Simulation summary

According to DFT-LDA, rhombohedral In4C2Ge (R3m) (remark: doubtful: the k-mesh, or the interpolation on it, may be too coarse) has an electronic DOS in a window of about ±0.2 eV centered on the Fermi energy of 0.308 states/eV per atom. According to PW91, hexagonal YCd2 (P6/mmm) (biaxially strained by +4.5% in the (11-20) plane) has an electronic DOS in a window of about ±0.2 eV centered on the Fermi energy of 0.815 states/eV per atom and a mean Fermi velocity ⟨v_F⟩ of 4.797 10⁵ m/s.